Computed values

| formula | symmetry | method | heat of formation [eV atom⁻¹] |
|---|---|---|---|
| SnPbTe₂ | P4/m | r2SCAN+rVV10 | -0.26 |
| Ba2CaZrH2O4 | P4/mbm | HSEsol | -2.52 |
| AuCsO₂ | Cmcm | r2SCAN meta-GGA | -0.90 |
| Ru₃Tm₂Ge₅ | Ibam | r2SCAN meta-GGA | -0.66 |